We ran hybrid DFT (HSE06) on P1 Pb1 Sr1 [No. 129] (at a pressure of 1.5 GPa) and found that its volume per atom is 29.0 A^3/atom.
We ran SevenNet-0 (machine-learned potential) on Ba1 Bi1 O6 Pd1 [No. 149] (keeping the BaPdSbO6 lattice) (remark: without LO-TO splitting) and found that its top zone-centre optical mode is 592 1/cm.
We ran GW (G0W0@PBE) on K2Sn2Se5S [P1] and found that its calculated minimum vertical band gap is 2.350 eV.
When C3 Hf2 Ti2 [No. 139] is calculated with AM05 (remark: doubtful: it includes the strain energy of another functional's geometry), the formation energy from the elements is -0.76 eV per atom.